1. Cu2ZnSiSe2S2 [#5]: ensemble Monte Carlo (on r2SCAN's valleys corrected by HSE06) electron drift velocity under an applied field of 100 kV/cm 1.14 10⁷ cm/s